{"compound": "Mo₃S₆Se₂V", "space_group": "P6̄m2", "system": "point defect Sb_S (site 2 of 3), 1-in-18 replacement", "method": "optPBE-vdW", "average DOS within approximately ±0.4 eV of the Fermi level [states/eV per atom]": 0.286, "spin polarization near the Fermi level [%]": -0.72, "net spin magnetic moment per cell [Bohr magnetons]": 2.767, "max. atomic spin moment m_s [Bohr magnetons]": 0.908}
{"compound": "Pt₃Se₇TeZr", "space_group": "P3m1", "method": "rVV10", "remark": "doubtful: the average over energy may be far from the value at the Fermi level itself, and can even change the other way", "average DOS within approximately ±0.4 eV of the Fermi level [states/eV per atom]": 0.323}
{"compound": "Al₃V₂", "space_group": "C2/m", "system": "point defect Ge_Al (14-fold site), with 16.7% germanium", "method": "optPBE-vdW", "remark": "doubtful: the average over energy may be far from the value at the Fermi level itself, and can even change the other way", "average DOS within approximately ±0.4 eV of the Fermi level [states/eV per atom]": 0.544}
{"compound": "β-MoB2", "space_group": "R-3m", "system": "Cl substituting for B (site 2 of 2), 1 in 16", "method": "r²SCAN", "average DOS within approximately ±0.4 eV of the Fermi level [states/eV per atom]": 0.273}
{"compound": "MgAu6", "space_group": "P4/mmm", "system": "In substituting for Au (8-fold site), 1 in 24", "method": "HSE06", "average DOS within approximately ±0.4 eV of the Fermi level [states/eV per atom]": 0.255}
{"compound": "potarite (HgPd)", "system": "point defect Au_Pd, with 25% gold", "method": "LAK", "average DOS within approximately ±0.4 eV of the Fermi level [states/eV per atom]": 0.324}
{"compound": "AsGa₄N₂Sb", "space_group": "P4̄m2", "method": "HSE06", "remark": "doubtful", "average DOS within approximately ±0.4 eV of the Fermi level [states/eV per atom]": 0.157}
{"compound": "Ba2TiRuO6", "space_group": "P4/mmm", "method": "HSE06", "average DOS within approximately ±0.4 eV of the Fermi level [states/eV per atom]": 0.302}
{"compound": "TiW₂", "space_group": "Fd3̄m", "method": "LDA", "average DOS within approximately ±0.4 eV of the Fermi level [states/eV per atom]": 0.550}
{"compound": "BiInMg₂", "space_group": "P4/mmm", "system": "point defect Sb_Bi, 1-in-8 replacement", "method": "LDA", "average DOS within approximately ±0.4 eV of the Fermi level [states/eV per atom]": 0.397}
{"compound": "C₂IrTa₄", "space_group": "P2₁/m", "system": "point defect v_Ta⁰ (3-fold site), 28 atoms per supercell", "method": "HSE06", "average DOS within approximately ±0.4 eV of the Fermi level [states/eV per atom]": 0.370}
{"compound": "CuRh₂Sr₃", "space_group": "R3̄c", "system": "point defect v_Cu⁰, 24 atoms per supercell", "method": "vdW-DF-cx", "average DOS within approximately ±0.4 eV of the Fermi level [states/eV per atom]": 0.690}
{"compound": "AlCoGa₄", "space_group": "I4/mcm", "method": "r2SCAN-L", "average DOS within approximately ±0.4 eV of the Fermi level [states/eV per atom]": 0.392}
{"compound": "CN₃NbW₃", "space_group": "P6̄m2", "method": "r²SCAN", "average DOS within approximately ±0.4 eV of the Fermi level [states/eV per atom]": 0.339}
{"compound": "As₃Bi₄", "space_group": "R3̄m", "system": "point defect Mg_Bi (3-fold site), 1-in-16 replacement", "method": "PBEsol", "remark": "doubtful", "average DOS within approximately ±0.4 eV of the Fermi level [states/eV per atom]": 0.477}
{"compound": "AsN₂U₂", "space_group": "P3̄m1", "measured": "ordered moment 1.3 μB (for U, 4.2 K)", "method": "r²SCAN", "average DOS within approximately ±0.4 eV of the Fermi level [states/eV per atom]": 0.810, "spin polarization near the Fermi level [%]": 91.48, "max. atomic spin moment m_s [Bohr magnetons]": 1.559}
{"compound": "Ga₂La₂Ni₃", "space_group": "P2₁/m", "method": "AM05", "average DOS within approximately ±0.4 eV of the Fermi level [states/eV per atom]": 0.685}
{"compound": "AlIn₂Sb₃", "space_group": "Pmmn", "method": "WC", "average DOS within approximately ±0.4 eV of the Fermi level [states/eV per atom]": 0.342}
{"compound": "Mo₆Se₈Y", "space_group": "R3̄", "system": "point defect v_Mo⁰, 30 atoms per supercell", "method": "GFN1-xTB (tight binding)", "average DOS within approximately ±0.4 eV of the Fermi level [states/eV per atom]": 0.808}
{"compound": "ScPt7", "space_group": "Fm-3m", "system": "Au substituting for Pt (next to 10 Pt and 2 Sc), 1 in 28", "method": "PBEsol", "average DOS within approximately ±0.4 eV of the Fermi level [states/eV per atom]": 0.923}
{"compound": "Ag₂AsMgS₄", "space_group": "I4̄", "system": "point defect v_Mg⁰, 32 atoms per supercell", "method": "MS0", "average DOS within approximately ±0.4 eV of the Fermi level [states/eV per atom]": 0.275}
{"compound": "Mg8Ga", "space_group": "I4/mmm", "method": "PBEsol", "average DOS within approximately ±0.4 eV of the Fermi level [states/eV per atom]": 0.398}
{"compound": "As₆Sc₅Ti", "space_group": "C2/m", "system": "point defect v_Sc⁰ (site 2 of 3), 36 atoms per supercell", "method": "r²SCAN", "average DOS within approximately ±0.4 eV of the Fermi level [states/eV per atom]": 0.215}
{"compound": "Sr2HfCoO6", "space_group": "I4/mmm", "system": "C substituting for O, 1 in 18", "method": "PBEsol", "average DOS within approximately ±0.4 eV of the Fermi level [states/eV per atom]": 0.369, "spin polarization near the Fermi level [%]": -43.82, "net spin magnetic moment per cell [Bohr magnetons]": 1.004, "max. atomic spin moment m_s [Bohr magnetons]": 0.442}
{"compound": "A15 trichromium silicide", "method": "r2SCAN+rVV10", "average DOS within approximately ±0.4 eV of the Fermi level [states/eV per atom]": 0.643}
{"compound": "MgS₄ScTi", "space_group": "Imma", "method": "PBEsol", "average DOS within approximately ±0.4 eV of the Fermi level [states/eV per atom]": 0.481, "spin polarization near the Fermi level [%]": 43.22, "max. atomic spin moment m_s [Bohr magnetons]": 0.551}
{"compound": "ScCu5", "space_group": "F-43m", "system": "Lu substituting for Sc, 1 in 4", "method": "optPBE-vdW", "average DOS within approximately ±0.4 eV of the Fermi level [states/eV per atom]": 0.514}
{"compound": "C₂Hf₂NZr", "space_group": "P3̄m1", "system": "point defect Zr_Hf⁰, 24 atoms per supercell", "method": "mBEEF", "average DOS within approximately ±0.4 eV of the Fermi level [states/eV per atom]": 0.153}
{"compound": "Ag₄BiSn", "space_group": "F4̄3m", "system": "point defect Hᵢ⁰, 24 atoms per supercell", "method": "r2SCAN+SOC", "average DOS within approximately ±0.4 eV of the Fermi level [states/eV per atom]": 0.319}
{"compound": "Al₄SnY", "space_group": "F4̄3m", "system": "point defect v_Sn⁰, 48 atoms per supercell", "method": "r2SCAN+SOC", "average DOS within approximately ±0.4 eV of the Fermi level [states/eV per atom]": 0.565}
{"compound": "AlHfPd₅", "space_group": "P4/mmm", "system": "point defect Hf_Al⁰, 56 atoms per supercell", "method": "PBEsol", "average DOS within approximately ±0.4 eV of the Fermi level [states/eV per atom]": 0.195}
{"compound": "Nb3SiN", "space_group": "Cmcm", "system": "neutral N vacancy, 30-atom cell", "method": "PBEsol", "average DOS within approximately ±0.4 eV of the Fermi level [states/eV per atom]": 0.473}